Simulation summary

ScBiFe2O6 (R3, no. 146), spins ferromagnetic by DFT-LDA -> energy of formation -2.1 eV/atom
ordered Ga0.5Al0.5P (P3m1, no. 156) by DFT-LDA -> bulk modulus 89 GPa